Simulation summary

## monoclinic Pt₂ZnAu (space group C2/c, monoclinic)
r2SCAN+SOC results
formation enthalpy: -0.21 eV per atom

## monoclinic Cd₃Zn₅O₈ (space group Pm, monoclinic)
DFT (PBEsol) results
formation enthalpy: -1.27 eV per atom

## RhSb (space group Pnma)
PET-OMAD-S (machine-learned potential) results
formation enthalpy: -0.50 eV per atom

## monoclinic SnGeZrF₈ (space group Cm, monoclinic)
rev-vdW-DF2 results
formation enthalpy: -2.95 eV per atom

## FePt4 (space group I4/m)
hybrid DFT (HSE06) results
formation enthalpy: -0.31 eV per atom

## Cs2RbKCd4P4 (space group C2/m)
MS-PBEl results
remark: doubtful: it includes the strain energy of another functional's geometry
formation enthalpy: -0.32 eV per atom

## chalcopyrite AgInSe2 (space group I-42d)
DFT (r2SCAN) results
formation enthalpy: -0.53 eV per atom
experimental value: formation enthalpy = -241.8 kJ/mol

## triclinic AgP₂F₁₂ (space group P1̄, triclinic)
PET-MAD-S 1.6 (machine-learned potential) results
remark: doubtful: it includes the strain energy of another functional's geometry
formation enthalpy: -2.47 eV per atom